{"formula": "TiAl3(112) [I4/mmm]/Ba4As2O(001) [I4/mmm] stack", "xc": "r2SCAN+rVV10", "shortest nearest-neighbour distance across the interface [angstrom]": 2.77, "interface dipole (ID) [eV]": 2.02}
{"formula": "NbGa3(001) [I4/mmm]/AlAs(100) [F-43m] stack", "xc": "r2SCAN+rVV10", "shortest nearest-neighbour distance across the interface [angstrom]": 2.43, "interface dipole (ID) [eV]": -1.43}
{"formula": "P-6m2 NbN(10-11) on I41/amd TiO2(101)", "xc": "r2SCAN+rVV10", "shortest nearest-neighbour distance across the interface [angstrom]": 1.94, "interface dipole (ID) [eV]": -1.36}
{"formula": "Fm-3m Li2O(111) on Cmc21 Si2N2O(100)", "xc": "r2SCAN+rVV10", "shortest nearest-neighbour distance across the interface [angstrom]": 1.99}
{"formula": "PtSb(10-10) [P63/mmc]/K3OI(100) [Pm-3m] stack", "xc": "r2SCAN+rVV10", "shortest nearest-neighbour distance across the interface [angstrom]": 2.07, "interface dipole (ID) [eV]": 3.63}
{"formula": "NbSb2(10-1) [C2/m]/Bi2MgO6(101) [P42/mnm] stack", "xc": "r2SCAN+rVV10", "shortest nearest-neighbour distance across the interface [angstrom]": 1.79, "interface dipole (ID) [eV]": -1.65}
{"formula": "Ti2GaN(0001) [P63/mmc]/CaNb2O4(010) [Pbcm] stack", "xc": "r2SCAN+rVV10", "shortest nearest-neighbour distance across the interface [angstrom]": 3.54, "interface dipole (ID) [eV]": 2.56}
{"formula": "Au(111) [Fm-3m]/Si2CN4(100) [Aea2] stack", "xc": "r2SCAN+rVV10", "shortest nearest-neighbour distance across the interface [angstrom]": 2.20, "interface dipole (ID) [eV]": -0.39}
{"formula": "P6/mmm TaB2(0001) on P-43m Cu3VSe4(110)", "xc": "r2SCAN+rVV10", "shortest nearest-neighbour distance across the interface [angstrom]": 2.50, "interface dipole (ID) [eV]": -0.75}
{"formula": "Pd3S(110) [Cmcm]/InGaSb2(112) [P-4m2] [zincblende (110)] stack", "xc": "r2SCAN+rVV10", "shortest nearest-neighbour distance across the interface [angstrom]": 2.44, "interface dipole (ID) [eV]": 0.42}
{"formula": "Pm-3m VRh3(111) on I41/amd NbBO4(110)", "xc": "r2SCAN+rVV10", "shortest nearest-neighbour distance across the interface [angstrom]": 1.90}
{"formula": "NiSb(0001) [P63/mmc]/La2O3(0001) [P-3m1] stack", "xc": "r2SCAN+rVV10", "shortest nearest-neighbour distance across the interface [angstrom]": 1.88, "interface dipole (ID) [eV]": 1.75}